Simulation summary

crystal & case & theory & remark & shortest Fe-Mo distance from the solute [Å] & shortest Fe-Ta distance from the solute [Å] & Bader charge of the Fe solute [e] & Hirshfeld magnetic moment of the Fe solute [μB] & Voronoi volume of the Fe solute [Å³] \\
\hline
iron at the coincidence-lattice interface between Mo(110) and bcc Ta(110) & most stable site, one solute atom per 0.63 nm², matched at 9:8 surface cells, rotated by 19.5°, Ta strained by 1.1% and 1.1% & r2SCAN meta-GGA & an idealized interface, with no sites tried inside the Ta; an atom of the conductor has entered the other material & 2.48 & 2.56 & -0.75 & 1.84 & 14.7 \\